amorphous In-Ga oxide (In:Ga = 2:1), In atom (bonded to 5 O and 1 H; to 6 O without the defect; 2.21 Å from the defect) at an O vacancy holding two H (charge 0; as two H on metals; the missing O was bonded to 4 In; nearest metals In at 2.2 Å, In at 2.2 Å, In at 2.3 Å, In at 2.4 Å and Ga at 3.7 Å) / HSE06 on r2SCAN geometries (remark: such values missed their lab check, which had only other elements; a learned potential made the glass) / indium-115 quadrupolar coupling C_Q: -182 MHz
non-crystalline In-Ga oxide of metal composition In:Ga = 1:1, In atom (bonded to 6 O; 2.77 Å from the defect) at interstitial H (charge -1; as H on metal; nearest metals Ga at 1.5 Å, In at 2.0 Å, In at 2.8 Å, Ga at 3.1 Å and In at 3.5 Å) / DFT-r2SCAN (remark: such values missed their lab check, which had only other elements; a learned potential made the glass; usually not the lowest form at this charge) / indium-115 quadrupolar coupling C_Q: -97 MHz / EFG asymmetry parameter η: 0.13
amorphous In-Ga-Zn oxide (In:Ga:Zn = 1:4:1), In atom (bonded to 5 O; 3.21 Å from the defect) at an O vacancy holding two H (charge +2; as one H on metal and a hydroxyl; the missing O was bonded to 3 Ga; nearest metals Ga at 1.5 Å, Zn at 2.9 Å, Ga at 3.0 Å, Ga at 3.0 Å and Ga at 3.0 Å) / DFT-r2SCAN (remark: such values missed their lab check, which had only other elements; a learned potential made the glass; includes a lasting rearrangement of the glass; the sign means little, as η is near 1) / indium-115 quadrupolar coupling C_Q: 246 MHz / EFG asymmetry parameter η: 0.99
amorphous In-Ga oxide (In:Ga = 1:2), In atom (bonded to 5 O at 2.05 to 2.16 Å), defect-free, quenched sample 6 / r2SCAN with semicore states (remark: such values missed their lab check, which had only other elements; a learned potential made the glass) / indium-115 quadrupolar coupling C_Q: 96 MHz
amorphous indium gallium zinc oxide with an atomic ratio of In:Ga:Zn = 2:1:3, In atom (bonded to 5 O; 2.92 Å from the defect) at interstitial H (charge -1; as a hydroxyl; nearest metals Zn at 2.5 Å, Ga at 2.7 Å, Zn at 2.7 Å, In at 2.9 Å and In at 2.9 Å) / HSE06 on r2SCAN geometries (remark: such values missed their lab check, which had only other elements; a learned potential made the glass; it may ionize in a larger cell; metals trap two of the electrons, and in HSE06 such forms are almost never as stable as charge +1; includes a lasting rearrangement of the glass) / indium-115 quadrupolar coupling C_Q: 327 MHz
am-In2O3, In atom (bonded to 5 O and 1 H; to 6 O without the defect; 2.13 Å from the defect) at an O vacancy holding two H (charge +2; as one H on metal and a hydroxyl; the missing O was bonded to 4 In; nearest metals In at 2.0 Å, In at 2.3 Å, In at 2.4 Å, In at 2.9 Å and In at 4.0 Å) / DFT-r2SCAN (remark: such values missed their lab check, which had only other elements; a learned potential made the glass) / indium-115 quadrupolar coupling C_Q: -231 MHz / EFG asymmetry parameter η: 0.71
amorphous indium gallium zinc oxide with an atomic ratio of In:Ga:Zn = 10:1:1, In atom (bonded to 4 O; to 5 O without the defect; 2.42 Å from the defect) at an O vacancy (charge 0; the missing O was bonded to 3 In and 1 Ga; nearest metals Ga at 1.7 Å, In at 1.9 Å, In at 2.4 Å, In at 2.9 Å and In at 3.5 Å) / DFT-r2SCAN (remark: such values missed their lab check, which had only other elements; a learned potential made the glass) / indium-115 quadrupolar coupling C_Q: 223 MHz / EFG asymmetry parameter η: 0.87
non-crystalline In-Zn oxide of metal composition In:Zn = 5:1, In atom (bonded to 5 O; 3.90 Å from the defect) at an O vacancy holding one H (charge +1; as H on metal; the missing O was bonded to 2 In and 2 Zn; nearest metals Zn at 1.9 Å, In at 2.2 Å, In at 2.3 Å, Zn at 2.7 Å and In at 3.8 Å) / HSE06 on r2SCAN geometries (remark: such values missed their lab check, which had only other elements; a learned potential made the glass) / indium-115 quadrupolar coupling C_Q: 262 MHz
am-InGaZnO4, In atom (bonded to 5 O; 3.45 Å from the defect) at an O vacancy with one H 2.1 Å away (charge -1; as H on metal; the missing O was bonded to 1 Ga and 2 Zn; the metals nearest to the vacant site are Zn at 1.4 Å, Ga at 1.6 Å, Zn at 2.8 Å, Zn at 3.4 Å and Zn at 3.6 Å) / LAK on r2SCAN geometries (remark: such values missed their lab check, which had only other elements; a learned potential made the glass; metals trap two of the electrons, and in HSE06 such forms are almost never as stable as charge +1) / indium-115 quadrupolar coupling C_Q: -200 MHz
non-crystalline In-Ga oxide of metal composition In:Ga = 1:5, In atom (bonded to 5 O and 1 H; to 6 O without the defect; 1.86 Å from the defect) at an O vacancy holding one H (charge -1; as H on metal; the missing O was bonded to 1 In and 2 Ga; nearest metals Ga at 1.3 Å, Ga at 2.0 Å, In at 2.2 Å, Ga at 3.5 Å and Ga at 3.6 Å) / LAK on r2SCAN geometries (remark: such values missed their lab check, which had only other elements; a learned potential made the glass; metals trap two of the electrons, and in HSE06 such forms are almost never as stable as charge +1) / indium-115 quadrupolar coupling C_Q: 250 MHz
amorphous indium gallium zinc oxide with an atomic ratio of In:Ga:Zn = 4:1:1, In atom (bonded to 5 O; 2.84 Å from the defect) at an O vacancy (charge 0; the missing O was bonded to 4 In; nearest metals In at 1.8 Å, In at 2.1 Å, In at 2.2 Å, In at 2.8 Å and In at 3.5 Å) / HSE06 on r2SCAN geometries (remark: such values missed their lab check, which had only other elements; a learned potential made the glass; includes a lasting rearrangement of the glass) / indium-115 quadrupolar coupling C_Q: -216 MHz
non-crystalline In-Zn oxide of metal composition In:Zn = 2:1, In atom (bonded to 5 O; to 6 O without the defect; 2.98 Å from the defect) at interstitial H (charge -1; as H on metal; nearest metals In at 1.8 Å, In at 1.9 Å, Zn at 2.9 Å, In at 3.0 Å and In at 3.2 Å) / HSE06 on r2SCAN geometries (remark: such values missed their lab check, which had only other elements; a learned potential made the glass; usually not the lowest form at this charge) / indium-115 quadrupolar coupling C_Q: -159 MHz
non-crystalline In-Ga oxide of metal composition In:Ga = 3:1, In atom (with a share of the trapped electrons; neighbours O at 2.13, 2.18, 2.21 and 2.23 Å; nearest metal In at 2.81 Å; 3.61 Å from the defect) at an O vacancy holding one H (charge -1; as H on metal; the missing O was bonded to 4 In; nearest metals In at 2.0 Å, In at 2.3 Å, In at 2.3 Å, In at 2.3 Å and In at 3.6 Å) / HSE06 on r2SCAN geometries (remark: such values missed their lab check, which had only other elements; a learned potential made the glass; it may ionize in a larger cell; metals trap two of the electrons, and in HSE06 such forms are almost never as stable as charge +1; the sign means little, as η is near 1) / indium-115 quadrupolar coupling C_Q: 115 MHz / EFG asymmetry parameter η: 0.89
amorphous indium gallium zinc oxide with an atomic ratio of In:Ga:Zn = 1:1:2, In atom (bonded to 5 O; 3.66 Å from the defect) at an O vacancy (charge +2; the missing O was bonded to 4 Zn; nearest metals Zn at 1.9 Å, Zn at 2.2 Å, Zn at 2.4 Å, Zn at 2.7 Å and Zn at 2.9 Å) / LAK on r2SCAN geometries (remark: such values missed their lab check, which had only other elements; a learned potential made the glass) / indium-115 quadrupolar coupling C_Q: 207 MHz
amorphous indium gallium zinc oxide with an atomic ratio of In:Ga:Zn = 3:2:1, In atom (bonded to 6 O; 3.97 Å from the defect) at an O vacancy (charge 0; the missing O was bonded to 1 In and 2 Ga; nearest metals In at 1.7 Å, Ga at 1.8 Å, Ga at 2.6 Å, Ga at 3.1 Å and In at 3.8 Å) / LAK on r2SCAN geometries (remark: such values missed their lab check, which had only other elements; a learned potential made the glass) / indium-115 quadrupolar coupling C_Q: -130 MHz
amorphous indium gallium zinc oxide with an atomic ratio of In:Ga:Zn = 2:3:1, In atom (with a share of the trapped electrons; neighbours O at 2.11, 2.12 and 2.12 Å; nearest metal In at 2.70 Å; 3.25 Å from the defect) at interstitial H (charge -1; as a hydroxyl; nearest metals Ga at 2.4 Å, Ga at 2.5 Å, In at 2.6 Å, Ga at 2.8 Å and In at 3.2 Å) / LAK on r2SCAN geometries (remark: such values missed their lab check, which had only other elements; a learned potential made the glass; the structure isn't a minimum in HSE06; metals trap two of the electrons, and in HSE06 such forms are almost never as stable as charge +1) / indium-115 quadrupolar coupling C_Q: -222 MHz / EFG asymmetry parameter η: 0.74
amorphous In-Zn oxide (In:Zn = 1:1), In atom (bonded to 5 O; to 6 O without the defect; 2.83 Å from the defect) at an O vacancy with one H 2.0 Å away (charge -1; as H on metal; the missing O was bonded to 3 In and 1 Zn; the metals nearest to the vacant site are Zn at 1.5 Å, In at 2.0 Å, In at 2.3 Å, In at 2.8 Å and In at 3.0 Å) / HSE06 on r2SCAN geometries (remark: such values missed their lab check, which had only other elements; a learned potential made the glass; it may ionize in a larger cell; metals trap two of the electrons, and in HSE06 such forms are almost never as stable as charge +1) / indium-115 quadrupolar coupling C_Q: 187 MHz
amorphous In-Ga-Zn oxide (In:Ga:Zn = 3:1:1), In atom (bonded to 5 O at 2.09 to 2.17 Å) (the lower in coupling of 2 such), defect-free, quenched sample 8 / LAK on r2SCAN geometries (remark: such values missed their lab check, which had only other elements; a learned potential made the glass) / indium-115 quadrupolar coupling C_Q: 137 MHz
non-crystalline In-Zn oxide of metal composition In:Zn = 1:2, In atom (bonded to 4 O; 3.66 Å from the defect) at an O vacancy with one H 2.5 Å away (charge -1; as H on metal; the missing O was bonded to 1 In and 3 Zn; the metals nearest to the vacant site are In at 1.6 Å, Zn at 1.8 Å, Zn at 1.8 Å, Zn at 2.1 Å and In at 3.4 Å) / HSE06 on r2SCAN geometries (remark: such values missed their lab check, which had only other elements; a learned potential made the glass; it may ionize in a larger cell; metals trap two of the electrons, and in HSE06 such forms are almost never as stable as charge +1) / indium-115 quadrupolar coupling C_Q: -278 MHz
amorphous In-Ga-Zn oxide (In:Ga:Zn = 1:1:4), In atom (bonded to 5 O; 2.99 Å from the defect) at an O vacancy (charge 0; the missing O was bonded to 1 In and 2 Zn; nearest metals Zn at 1.6 Å, Zn at 1.7 Å, In at 1.8 Å, Zn at 2.8 Å and In at 3.0 Å) / DFT-r2SCAN (remark: such values missed their lab check, which had only other elements; a learned potential made the glass) / indium-115 quadrupolar coupling C_Q: 197 MHz / EFG asymmetry parameter η: 0.31
amorphous indium gallium zinc oxide with an atomic ratio of In:Ga:Zn = 5:1:6, In atom (neighbours O at 2.12, 2.17, 2.20, 2.21 and 2.27 Å; H at 1.87 Å; nearest metal Zn at 2.92 Å; 1.87 Å from the defect) at interstitial H (charge -1; as H on metal; nearest metals In at 1.9 Å, In at 2.1 Å, Zn at 2.7 Å, Zn at 2.9 Å and In at 3.1 Å) / HSE06 on r2SCAN geometries (remark: such values missed their lab check, which had only other elements; a learned potential made the glass; usually not the lowest form at this charge) / indium-115 quadrupolar coupling C_Q: -214 MHz / EFG asymmetry parameter η: 0.58
amorphous In-Zn oxide (In:Zn = 1:5), In atom (bonded to 5 O; 3.75 Å from the defect) at an O vacancy (charge 0; the missing O was bonded to 4 Zn; nearest metals Zn at 1.6 Å, Zn at 1.7 Å, Zn at 1.8 Å, Zn at 2.0 Å and Zn at 3.4 Å) / DFT-r2SCAN (remark: such values missed their lab check, which had only other elements; a learned potential made the glass) / indium-115 quadrupolar coupling C_Q: 238 MHz / EFG asymmetry parameter η: 0.61
amorphous indium gallium zinc oxide with an atomic ratio of In:Ga:Zn = 2:1:1, In atom (with a share of the trapped electrons; neighbours O at 2.19, 2.25, 2.25, 2.31 and 2.32 Å; nearest metal In at 2.85 Å; 3.73 Å from the defect) at an O vacancy holding one H (charge -1; as H on metal; the missing O was bonded to 1 In and 2 Ga; nearest metals Ga at 1.9 Å, Ga at 2.0 Å, In at 2.3 Å, In at 3.0 Å and Zn at 3.5 Å) / LAK on r2SCAN geometries (remark: such values missed their lab check, which had only other elements; a learned potential made the glass; it may ionize in a larger cell; metals trap two of the electrons, and in HSE06 such forms are almost never as stable as charge +1) / indium-115 quadrupolar coupling C_Q: -223 MHz / EFG asymmetry parameter η: 0.30